otherwise H-covered Ge(110), reaction H2O(g) → OH* + H* (dissociative adsorption) at two bonded surface atoms (bare Ge and bare Ge), 1.36 nm² cell / r²SCAN+rVV10 / d(O–Ge) at the TS (bond formed): 1.96 Å / d(H–Ge) at the TS (bond formed): 1.77 Å / R(O-H) in the transition-state geometry, bond broken: 1.40 Å / lower bound on ν_imag at the transition state: 1262 1/cm